compound  symmetry  method  unit-cell parameter a [Å]  c-axis length [Å]
LuScNi2Sb2  R3m  r²SCAN  4.355  21.36